Simulation summary

[RPBE] a single Ru adatom on W(110) under 1.5% of biaxial compression (remark: the same calculation in r2SCAN+rVV10 missed its lab check on metal adatoms): ΔE_ads from the free atom (negative = exothermic) = -6.182 eV
[DFT (PBEsol)] a single N adatom on Ru(0001) (remark: not checked against measurements): ΔE_ads from the free atom (negative = exothermic) = -6.823 eV